Simulation summary

crystal; space group; system; theory; remark; result; measured
hafnium zirconium titanium selenide HfZrTiSe6; P3m1; niobium-for-hafnium substitution (NbHf), substituted fraction x = 1/4; PBE+D3(BJ); -; "cell parameter a 3.621 Å; c-axis lattice parameter 17.90 Å; average bond length at the dopant site (6 nearest neighbors) 2.617 Å; lattice volume change on a per-atom basis -1.583 %"; -
4H-tin diselenide; -; ultrathin sheet, 3L; RPBE+D3; -; cleaving energy 0.28 J/m^2; -
iridium platinum palladium silicide IrPt2PdSi4; Pm; -; PBEsol; doubtful: it includes the strain energy of another functional's geometry; formation energy per atom -0.71 eV/atom; -
chromium phosphide Cr3P; I-4; -; PBE; doubtful; "cell parameter a 9.089 Å; c-axis lattice parameter 4.490 Å"; a = 9.144, c = 4.567 Å (Fe3P type)
Ti2Ni2GeSi; P21/m; (010) surface, 5.5 Å film; r²SCAN; -; DOS within ~0.2 eV of EF 1.021 states/eV per atom; -
ordered TiNCl0.5Br0.5; Pmm2; -; PBE+D3(BJ); doubtful; me* 0.32 m_0; -
ZrTiSi2; P21/m; (010) surface, 5.5 Å film; PBEsol; -; DOS within ~0.2 eV of EF 0.545 states/eV per atom; -
Sc2In2AlGaN6; Pm; -; PBEsol; doubtful: it includes the strain energy of another functional's geometry; ΔE_mix vs. P21/m ScInGaN3 and P21/m ScInAlN3 2.428 meV atom⁻¹; -
LuScSi2O7; C2; calcium-for-scandium substitution (CaSc), substituted fraction x = 1/4; PBE; -; "net spin magnetic moment per cell 1 μB; maximum atom-resolved spin moment 0.107 μB"; -
scandium indium nitride Sc2InN3; P-3m1; neutral vacancy on the scandium sublattice (VSc), 24-atom simulation cell; PBE; -; "average displacement of first-nearest-neighbor atoms away from the defect site 0.134 Å; maximum host-atom displacement 0.136 Å"; -
hafnium tungsten nitride HfWN2; P-6m2; -; PBEsol; -; "DOS within ~0.2 eV of EF 0.184 states/eV per atom; ⟨vF⟩ 2.836 10⁵ m/s; Hill-averaged shear modulus GH 211.0 GPa; E_Hill 520.8 GPa; elastic tensor component C11 604.1 GPa; elastic tensor component C12 195.2 GPa"; -
Co-Cu compound CoCu2; Fm-3m; (311) facet, 8.2-Å-thick slab; PBEsol; doubtful; DOS within ~0.2 eV of EF 1.281 states/eV per atom; -